According to GGA-PBEsol, B at the Σ5(001) twist GB in fcc Cu (segregant areal density 1.56 nm^-2) (remark: the same calculation in r2SCAN missed its lab check) has a minimum segregation energy over all sites, relative to the most stable bulk Cu site (negative if bound) of -1.63 eV.